First-principles data

formula & case & theory & remark & result \\
\hline
hydroxylated α-cristobalite SiO$_2$(101) (single silanols, 4.9 OH/nm²) & C atom (bonded to 3 H and C; one of 2 alike) of intact adsorbed InMe2(OiPr), coverage = 0.61/nm2 & HSE06 ΔSCF on r²SCAN+rVV10 geometries & its lab check passed, but had no case like this; at best metastable, as a reacted form is lower & C 1s binding energy (referenced to the vacuum level of the adsorbate-free surface, calibrated to one measured line) 290.13 eV \\
hydroxylated wurtzite ZnO(0001) with a bridging OH density of 5.6 × 10¹⁴ cm⁻² & C atom (bonded to H and 2 C, and to Zn of the surface) of intact adsorbed acetylacetone (enol), coverage = 0.92/nm2 & r²SCAN ΔSCF on r²SCAN+rVV10 geometries & the slab has an unscreened polarization field; the slab's own field lowers the top's lines by roughly 0.2 eV against the substrate's; at best metastable, as a reacted form is lower; a bond of the surface opens & C 1s binding energy (referenced to the vacuum level of the adsorbate-free surface, calibrated to one measured line) 287.24 eV \\
clean monoclinic HfO$_2$(001) surface & C atom (bonded to 3 H and N; C-N 1.46 Å; one of 2 alike) of intact adsorbed SiMe2(NMe2)2, coverage = 0.95/nm2 & PBEsol ΔSCF on r²SCAN+rVV10 geometries & its lab check passed, but had no case like this; the surface is metastable, as it has a lower form; a bond of the surface opens & C 1s binding energy (referenced to the vacuum level of the adsorbate-free surface, calibrated to one measured line) 291.21 eV \\
clean α-Al$_2$O$_3$(1$\bar{1}$02) surface & C atom (in C5H7O2; bonded to H and 2 C) of reacted acetylacetone (enol) (split into C5H7O2 (on Al) and H (on O)), coverage = 0.82/nm2 & PBEsol ΔSCF on r²SCAN+rVV10 geometries & other products may be lower & C 1s binding energy (referenced to the vacuum level of the adsorbate-free surface, calibrated to one measured line) 289.66 eV \\
pristine (0001) facet of β-phase Si$_3$N$_4$ & C atom (bonded to 3 H and Si, and to Si of the surface) of intact adsorbed SiMe4, coverage = 0.67/nm2 & HSE06 ΔSCF on r²SCAN+rVV10 geometries & its lab check passed, but had no case like this; the surface is metastable, as it has a lower form; at best metastable, as a reacted form is lower & C 1s binding energy (referenced to the vacuum level of the adsorbate-free surface, calibrated to one measured line) 290.37 eV \\
monoclinic ZrO$_2$($\bar{1}$11) hydroxylated to 4.5 bridged OH groups/nm² & C atom (bonded to H, N and C, and to Zr of the surface) of intact adsorbed pyrrole, coverage = 0.75/nm2 & PBEsol ΔSCF on r²SCAN+rVV10 geometries & its lab check passed, but had no case like this & C 1s binding energy (referenced to the vacuum level of the adsorbate-free surface, calibrated to one measured line) 289.80 eV \\
Si$_{0.5}$Ge$_{0.5}$(100)-(2×1) with the dangling bond of every dimer atom saturated by one H & C atom (in C9H17N2Zr; bonded to H, 2 C and Zr; one of 5 alike) of the adsorbed product of the step Si-H* + ZrCp(NMe2)3 → Si-Zr(C5H5)(NMe2)2* + HNMe2, coverage = 0.82/nm2 & HSE06 ΔSCF on r²SCAN+rVV10 geometries & its lab check passed, but had no case like this; one random arrangement of the alloy; the product may have lower forms & C 1s binding energy (referenced to the vacuum level of the adsorbate-free surface, calibrated to one measured line) 289.74 eV \\
bare Mo(110) & C atom (bonded to 3 H and N; one of 4 alike) of intact adsorbed SiH2(NMe2)2, coverage 0.89 per nm² & r²SCAN ΔSCF on r²SCAN+rVV10 geometries & its lab check passed, but had no case like this & C 1s binding energy (referenced to the Fermi level, calibrated to one measured line) 285.81 eV \\
bare Ru(0001) & C atom (bonded to 3 H and C; one of 9 alike) of intact adsorbed Ta(NtBu)(NEt2)3, coverage 0.63 per nm² & RPBE ΔSCF on r²SCAN+rVV10 geometries & its lab check passed, but had no case like this; a charge-transfer final state, so the main line may lie higher & C 1s binding energy (referenced to the Fermi level, calibrated to one measured line) 285.16 eV \\
clean Cu(111) & C atom (bonded to 3 H and Si) of intact adsorbed SiMe(OMe)3, coverage = 1.14/nm2 & RPBE ΔSCF on r²SCAN+rVV10 geometries & its lab check passed, but had no case like this; the hole is probably overscreened in this small cell & C 1s binding energy (referenced to the Fermi level, calibrated to one measured line) 285.24 eV \\
pristine (010) facet of β-phase Ga$_2$O$_3$ & C atom (in C4F5; bonded to 2 F and C, and to Ga of the surface) of reacted hexafluorobutadiene (split into F (on Ga) and C4F5 (on Ga and O)), coverage = 0.73/nm2 & r²SCAN ΔSCF on r²SCAN+rVV10 geometries & its lab check passed, but had no case like this; the surface is metastable, as it has a lower form; other products may be lower & C 1s binding energy (referenced to the vacuum level of the adsorbate-free surface, calibrated to one measured line) 293.87 eV \\
distorted, bare (100) slab of cubic TaN & C atom (bonded to 3 F and C) of intact adsorbed CF3COOH, coverage = 0.65/nm2 & RPBE ΔSCF on r²SCAN+rVV10 geometries & its lab check passed, but had no case like this; the thin slab distorts; the surface is metastable, as it has a lower form; the slab is probably too thin, so it may be 0.4 eV off & C 1s binding energy (referenced to the Fermi level, calibrated to one measured line) 291.68 eV \\
hydroxylated anatase TiO$_2$(001) surface (4.7 terminal OH/nm²) & C atom (in C2H8NOTi; bonded to 3 H and N; one of 2 alike) of the adsorbed product of the step (O)2Ti(NMe2)2* + H2O → (O)2Ti(NMe2)(OH)* + HNMe2 (earlier: Ti(NMe2)4 binds at O-H and loses NMe2 as HNMe2, then the grafted group loses NMe2 as HNMe2 to another O-H), coverage = 0.78/nm2 & HSE06 ΔSCF on r²SCAN+rVV10 geometries & its lab check passed, but had no case like this; the real surface's full reconstruction is left out; one NMe2 had taken a further hydrogen beforehand, which the equation doesn't show; the product may have lower forms & C 1s binding energy (referenced to the vacuum level of the adsorbate-free surface, calibrated to one measured line) 292.25 eV \\
clean Co(0001) & C atom (bonded to 2 C and S, and to Co of the surface) of intact adsorbed PhSH, coverage = 1.19/nm2 & r²SCAN ΔSCF on r²SCAN+rVV10 geometries & its lab check passed, but had no case like this; at best metastable, as a reacted form is lower & C 1s binding energy (referenced to the Fermi level, calibrated to one measured line) 284.82 eV \\
hydroxylated (111)-oriented slab of bixbyite In$_2$O$_3$ with 3.4 bridged OH groups per nm² & C atom (in C2H6InO3; bonded to 3 H and In) of the adsorbed product of the step O-InMe2* + O3 → O-InMe(CH2-OOOH)* (earlier: InMe3 binds at O-H and loses Me as CH4), coverage = 0.56/nm2 & HSE06 ΔSCF on r²SCAN+rVV10 geometries & its lab check passed, but had no case like this; the product may have lower forms & C 1s binding energy (referenced to the vacuum level of the adsorbate-free surface, calibrated to one measured line) 288.87 eV \\
pristine hexagonal La$_2$O$_3$(0001) & C atom (bonded to 3 H and C; one of 2 alike) of intact adsorbed iPrOH, coverage = 0.83/nm2 & HSE06 ΔSCF on r²SCAN+rVV10 geometries & its lab check passed, but had no case like this; a little less sure, as it converged slowly & C 1s binding energy (referenced to the vacuum level of the adsorbate-free surface, calibrated to one measured line) 289.62 eV \\
bare GaN(10-10) & C atom (bonded to F and 2 C, and to Ga of the surface; one of 2 alike) of intact adsorbed hexafluorobutadiene, coverage 1.01 per nm² & r²SCAN ΔSCF on r²SCAN+rVV10 geometries & its lab check passed, but had no case like this & C 1s binding energy (referenced to the vacuum level of the adsorbate-free surface, calibrated to one measured line) 290.92 eV \\
bare Rh(111) & C atom (bonded to O and Co, and to Rh of the surface; one of 3 alike) of intact adsorbed Co(CO)3(NO), coverage 1.01 per nm² & r²SCAN ΔSCF on r²SCAN+rVV10 geometries & its lab check passed, but had no case like this; at best metastable, as a reacted form is lower & C 1s binding energy (referenced to the Fermi level, calibrated to one measured line) 285.79 eV \\
amorphous InGaZnO4 with 6.9 OH per nm² & C atom (in C3H10NOSn; bonded to 3 H and N; one of 2 alike) of the adsorbed product of the step O-SnMe(NMe2)2* + H2O → O-SnMe(NMe2)(OH)* + HNMe2 (earlier: SnMe(NMe2)3 binds at O-H and loses NMe2 as HNMe2), coverage 0.86 per nm² & r²SCAN ΔSCF on r²SCAN+rVV10 geometries & its lab check passed, but had no case like this; one small patch, and a learned potential made the glass; the surface is metastable, as it has a lower form; the product may have lower forms & C 1s binding energy (referenced to the vacuum level of the adsorbate-free surface, calibrated to one measured line) 290.67 eV \\
bare (001) surface of C54-TiSi$_2$ & C atom (in C6O5W; bonded to O and W; C-O 1.15 Å, C-W 2.00 Å; one of 2 alike) of reacted W(CO)6 (split into C6O5W (on Si and Ti) and O (on Si and Ti)), coverage = 0.64/nm2 & RPBE ΔSCF on r²SCAN+rVV10 geometries & its lab check passed, but had no case like this; the thin slab distorts; the surface is metastable, as it has a lower form; other products may be lower; a charge-transfer final state, so the main line may lie higher & C 1s binding energy (referenced to the Fermi level, calibrated to one measured line) 285.99 eV \\
clean Ir(111) & C atom (in CO; bonded to O, and to Ir of the surface) of reacted Co(CO)3(NO) (split into C2CoNO3 (on Ir) and CO (on Ir)), coverage = 0.98/nm2 & r²SCAN ΔSCF on r²SCAN+rVV10 geometries & its lab check passed, but had no case like this; other products may be lower & C 1s binding energy (referenced to the Fermi level, calibrated to one measured line) 286.15 eV \\
bare AlN(10-10) & C atom (bonded to 3 C and Ru; one of 2 alike) of intact adsorbed Ru(EtCp)2, coverage 0.59 per nm² & HSE06 ΔSCF on r²SCAN+rVV10 geometries & its lab check passed, but had no case like this; partly dissociated, with a bond stretched by over 18% & C 1s binding energy (referenced to the vacuum level of the adsorbate-free surface, calibrated to one measured line) 289.59 eV \\
clean Al(111) & C atom (in C6O5W; bonded to O and W; one of 5 alike) of reacted W(CO)6 (split into C6O5W (on Al) and O (on Al)), coverage = 0.91/nm2 & PBEsol ΔSCF on r²SCAN+rVV10 geometries & its lab check passed, but had no case like this; other products may be lower & C 1s binding energy (referenced to the Fermi level, calibrated to one measured line) 286.08 eV \\
Si(100)-2×1 surface saturated with H–Si–Si–NH$_2$ dimers, all oriented the same way within a row & C atom (bonded to 3 H and Ga; one of 3 alike) of intact adsorbed GaMe3, coverage = 0.85/nm2 & HSE06 ΔSCF on r²SCAN+rVV10 geometries & its lab check passed, but had no case like this & C 1s binding energy (referenced to the vacuum level of the adsorbate-free surface, calibrated to one measured line) 287.41 eV \\